Calculated properties

Crystal & Symmetry & Case & Method & Remark & Result \\
\hline
ordered ZrNCl0.5Br0.5 & No. 160 & 2D sheet, 1 ML & HSE06 & doubtful & electron affinity 4.22 eV \\
ordered WS1.5Te0.5 & No. 156 & neutral vacancy on the W sublattice (next to 3 S and 3 Te), supercell size: 24 atoms, reference: pure elements & PET-OMat-S (machine-learned potential) & doubtful: it includes the strain energy of another functional's geometry & formation energy 2.82 eV \\